DFT results

DFT-PBEsol run on In2STe2, 2D form finished: DOS within ~0.2 eV of EF = 0.305 states/eV per atom
SCAN run on C49-titanium disilicide, -3% uniaxial deformation along [010] finished: DOS within ~0.2 eV of EF = 0.252 states/eV per atom
DFT (r2SCAN) run on PtPd3SiGe3 (Pm), on the lattice of PtNi3SiGe3 finished: DOS within ~0.2 eV of EF = 0.207 states/eV per atom
DFT-PBEsol run on TiBi2AlO6 (R3), under +2.25% shear between [11-20] and [0001] finished: DOS within ~0.2 eV of EF = 0.334 states/eV per atom, strain-induced change in total energy = 1.323 meV atom⁻¹, σ_shear = 1.586 GPa
DFT-PBEsol run on TaMoSiN (R3m), under 1.5 GPa finished: DOS within ~0.2 eV of EF = 0.486 states/eV per atom, Fermi-surface average of vF = 3.912 10⁵ m/s
DFT (LDA) run on WMo3 (Pmma) finished: DOS within ~0.2 eV of EF = 0.584 states/eV per atom
DFT (LDA) run on zirconium nitride (P6_3/mmc), ε_biax = -0.5% in the (11-20) plane finished: DOS within ~0.2 eV of EF = 0.254 states/eV per atom, strain-induced change in total energy = 1.017 meV atom⁻¹, average of the two in-plane principal stresses (tension taken as positive) = -2.969 GPa
DFT-PBEsol run on B1 lanthanum phosphide (remark: doubtful) finished: DOS within ~0.2 eV of EF = 0.102 states/eV per atom
WC run on MgCu2-type ZrV2 finished: DOS within ~0.2 eV of EF = 1.861 states/eV per atom
DFT-PBEsol run on TiPdGe (P-62m), with the lattice vectors of TiCoGe finished: DOS within ~0.2 eV of EF = 0.565 states/eV per atom
DFT-PBEsol run on Hf4ZrN5 (I4/mmm), ε_biax = +2% in the (001) plane, all other strains zero finished: DOS within ~0.2 eV of EF = 0.322 states/eV per atom, strain-induced change in total energy = 18.75 meV atom⁻¹, average of the two in-plane principal stresses (tension taken as positive) = 12.85 GPa
LDA (VWN) run on HfTiSi2 (Pmc21), +2.4% uniaxial strain along [100], other dimensions held finished: DOS within ~0.2 eV of EF = 0.273 states/eV per atom
PBE+D3(BJ) run on PbC7 (P-6m2) (remark: doubtful) finished: DOS within ~0.2 eV of EF = 0.128 states/eV per atom
DFT (LDA) run on CrMnB8 (C2/m), +1.5% biaxial strain in the (001) plane finished: DOS within ~0.2 eV of EF = 0.184 states/eV per atom, spin polarization around the Fermi energy = 29.75 %, largest local magnetic moment (spin contribution) = 0.592 μB
DFT-PBEsol run on cubic Laves phase lanthanum dialuminide (Fd-3m) finished: DOS within ~0.2 eV of EF = 0.642 states/eV per atom, VRH shear modulus G = 48.32 GPa, isotropic Young's modulus in the Voigt–Reuss–Hill (VRH) scheme = 118.3 GPa, elastic stiffness c11 = 145.9 GPa, elastic stiffness c12 = 34.42 GPa, elastic stiffness c44 = 43.92 GPa; vs experiment: C11 = 144 GPa
r2SCAN+rVV10 run on CrFeCl4 (Cm) finished: DOS within ~0.2 eV of EF = 0.486 states/eV per atom, spin polarization around the Fermi energy = -61.10 %, largest local magnetic moment (spin contribution) = 3.732 μB
TPSS run on PdAuPb4 (I422) finished: DOS within ~0.2 eV of EF = 0.443 states/eV per atom
DFT (LDA) run on YAl2Ge2 (P-3m1) finished: DOS within ~0.2 eV of EF = 0.311 states/eV per atom
rSCAN run on CuIn3 (R-3m) finished: DOS within ~0.2 eV of EF = 0.348 states/eV per atom
rev-vdW-DF2 run on GeSiCSn (R3m) finished: DOS within ~0.2 eV of EF = 0.375 states/eV per atom, Fermi-surface average of vF = 8.071 10⁵ m/s
vdW-DF-cx run on TaNbS2Se2 (P3m1) finished: DOS within ~0.2 eV of EF = 0.854 states/eV per atom
DFT-PBE run on PbCdSSe (P4/mmm) finished: DOS within ~0.2 eV of EF = 0.146 states/eV per atom
rev-vdW-DF2 run on 1T-molybdenum ditelluride (P-3m1) finished: DOS within ~0.2 eV of EF = 0.383 states/eV per atom, Fermi-surface average of vF = 3.292 10⁵ m/s, total energy with respect to the P21/m structure = 158.6 meV atom⁻¹
TPSS run on Ti2SiN (R-3m), ε_biax = +2.25% in the (11-20) plane, all other strains zero finished: DOS within ~0.2 eV of EF = 0.681 states/eV per atom, Fermi-surface average of vF = 3.905 10⁵ m/s